First-principles data

[GGA-PBEsol] Mn3Co4Al (#139), neutral Co_Al, 32-site supercell: N(E) within ~0.4 eV of EF = 0.803 states/eV per atom, spin polarization ratio near the Fermi energy = 48.86 %, total spin moment ms of the cell = 52.31 μ_B, maximum local spin moment = 2.801 μ_B
[r²SCAN] Cu7PtAu (Imm2): atomic volume = 12.7 Å3/atom
[r²SCAN] CaPtAs (#26), (110) slab, film thickness 11.7 Å: CBM depth below vacuum = 3.52 eV
[LDA] Mg4AgIn5 (P4/mmm), (110) surface, 9.1 Å film (remark: doubtful): N(E) within ~0.2 eV of EF = 0.523 states/eV per atom
[r²SCAN] Pd5CuSn2 (#55), neutral Va_Sn, vs. pure elements, 32 atoms/cell: formation enthalpy = 2.08 eV
[r²SCAN] Zr2Co2Sn (Cmmm), (110) surface, 14.9 Å film: work function φ = 3.48 eV
[sX-LDA] MoSeTe (#186), 2D slab, 1-layer slab: computed bandgap = 1.51 eV
[GGA-PBEsol] MgCd3Se4 (#215), P_Se, on 1 of 16 sublattice sites: substitution energy E_sub = 2.29 eV
[HSE06] HfZr2Ti2N5 (#71), (010) slab, film thickness 8.9 Å: computed bandgap = 0.00 eV
[PET-OMat-S (machine-learned potential)] In4P3Sb (R3m) (remark: without LO-TO splitting): highest-frequency Γ mode without LO–TO splitting = 302 cm⁻¹
[HSE06] TiRh2Al3, (110) thin film, ca. 8 Å thick, in the ordered crystal's own setting, outermost Al sites occupied by Cu: work function φ = 4.26 eV
[LDA] γ-InSe (#160), Ir_Se (site 1 of 2), 7.14% Ir-doped: computed largest eigenvalue gap in the neighborhood of the Fermi level = 0.443 eV, computed E_gap (HOMO-LUMO) = 0.000 eV; vs measured: undoped InSe (γ, R3m): band gap = 1.25 eV (single crystal, 298 K, PL peak energy, exfoliated multilayer flake about 20 nm thick, photoluminescence)